DFT results

compound & theory & remark & log10 of the backward rate constant in s⁻¹ (300 °C, per site at unit coverages) \\
\hline
loss of one H atom from adsorbed BHF$_{2}$ to the Ir(100) surface, leaving BF$_{2}$* and H* & harmonic transition-state theory on RPBE//rev-vdW-DF2 & no saddle, as the path falls straight to the products; a reactant or product has no intact minimum & 4.3 \\